Simulation summary

crystal	symmetry	case	method	cubic anharmonic force as a percentage of the harmonic force at classical thermal displacements	Γ_4ph as a percentage of Γ_total for heat-carrying phonons	coherences' conductivity κC as a percentage of total lattice thermal conductivity
Co2ZnTe4	Fd-3m	T = 600 K	r2SCAN	23	8	4